Calculated properties

amorphous Zr72Hf19Al9 oxynitride with 40% N by r²SCAN with HSE06's shift (remark: a learned potential made the glass) → calculated Tauc gap energy E_T 3.18 eV, index of refraction (n) for 633 nm light 2.470
amorphous Hf50La39Si11 oxynitride with 26% N by r²SCAN+rVV10 (remark: a learned potential made the glass) → mass density (ρ) 7.574 g/cm3, E 107 GPa, mean number of nearest neighbours around a cation 6.03, mean bond length 2.259 Å, energy of formation ΔE_f -3.11 eV atom⁻¹
melt-quenched amorphous S39Se38Ge23 by r²SCAN (remark: a learned potential made the glass) → zero-frequency dielectric constant 6.16
amorphous As27Ge18Si13Se34.9Te7.1 by HSE06 (remark: a learned potential made the glass) → calculated E_gap (excl. tail states) 1.87 eV
melt-quenched amorphous C66Si34 (mass density 2.610 g cm⁻³) by r²SCAN+rVV10 (remark: a learned potential made the glass) → E 245 GPa, average coordination number 3.63, mean bond length 1.796 Å, energy of formation ΔE_f 0.440 eV atom⁻¹, p -1.1 GPa
melt-quenched amorphous Se58As26Ge16 by r²SCAN with HSE06's shift (remark: a learned potential made the glass) → index of refraction (n) for 1550 nm light 2.705
melt-quenched amorphous HfO0.84N0.77 by r²SCAN (remark: a learned potential made the glass) → zero-frequency dielectric constant 25.3
amorphous Si70Al24La6 oxynitride with 36% N by a learned potential → mass density (ρ) 3.012 g/cm3, atomic density 79.69 atoms/nm³, mean cation co-ordination number 4.241
amorphous Ge21Se43Te36 by r²SCAN+rVV10 (remark: a learned potential made the glass) → mass density (ρ) 4.775 g/cm3, E 16.0 GPa, average coordination number 2.45, mean bond length 2.509 Å, energy of formation ΔE_f -0.0699 eV atom⁻¹
melt-quenched amorphous SiO2–MgO (63 mol% SiO2, 37 mol% MgO) by r²SCAN (remark: a learned potential made the glass) → zero-frequency dielectric constant 5.92
amorphous La59Si41 oxide by a learned potential → mass density (ρ) 4.942 g/cm3, atomic density 66.68 atoms/nm³, mean cation co-ordination number 5.967
melt-quenched amorphous Se54S31Ge8P7 by r²SCAN (remark: a learned potential made the glass) → zero-frequency dielectric constant 7.47
a-Zr55Si38Ni7 by r²SCAN (remark: a learned potential made the glass) → mass density (ρ) 5.801 g/cm3, average coordination number 11.7, mean bond length 2.973 Å, energy of formation ΔE_f -0.626 eV atom⁻¹
amorphous Zn49Zr28Ga16Sn7 oxide by r²SCAN (remark: a learned potential made the glass) → zero-frequency dielectric constant 17.2
melt-quenched amorphous S58Sb23Ge14As5 by r²SCAN with HSE06's shift (remark: a learned potential made the glass; this method failed a lab check: Tauc gap, between like materials) → calculated Tauc gap energy E_T 1.92 eV
melt-quenched amorphous Al2O3-SiO2-ZrO2 (molar ratio 62.6:29.3:8.1) by r²SCAN+rVV10 (remark: a learned potential made the glass) → mass density (ρ) 3.195 g/cm3, E 145 GPa, mean number of nearest neighbours around a cation 4.60, mean bond length 1.811 Å, energy of formation ΔE_f -3.18 eV atom⁻¹